Simulation summary

monoclinic InGa5Te6 (indium gallium telluride) in Cm / PBE+D3(BJ) / cell parameter a 17.42 Å / lattice constant b 4.135 Å / c-axis length 10.46 Å / ρ_calc 5.569 g/cm3 / average distance from each atom to its closest neighbor 2.592 Å / β (conventional cell) 103.5 °
PtS2, sheet / PBE / cell parameter a 3.571 Å / average distance from each atom to its closest neighbor 2.400 Å / distance between the outermost atomic planes 2.456 Å / average distance from S to its 3 nearest neighbors 2.400 Å
rock-salt sodium chloride / PBEsol / cell parameter a 5.611 Å / ρ_calc 2.198 g/cm3 / average distance from each atom to its closest neighbor 2.805 Å / smallest interatomic separation 2.805 Å [lab value: a = 5.639 Å (sodium chloride structure, 298 K), density 2.165 g/cm³ (printed as relative density)]
rhombohedral ordered Mg0.25Cd0.75S0.75Se0.25 in R3m / PBE / cell parameter a 4.203 Å / c-axis length 41.08 Å